Simulation summary

Hf$_{4}$Cu$_{4}$Ge$_{2}$Si$_{2}$BiSb$_{3}$ [Fmm2] by HSE06 hybrid DFT => theoretical energy gap 0.0 eV
(101)-oriented Fe$_{2}$PtPdNi$_{2}$ surface [P4/mmm], 10.2 Å film by HISS (remark: doubtful: it includes the strain energy of another functional's geometry) => γ$_{surf}$ 1.7 J/m^2
(11$\bar{2}$0)-oriented BaNi$_{2}$Si surface [R$\bar{3}$m], 12.0 Å film by WC => electronic density of states near the Fermi level (within about 0.2 eV) 0.654 states/eV per atom
In$_{6}$As$_{5}$P [P31m] by HSE06 hybrid DFT => theoretical energy gap 0.6 eV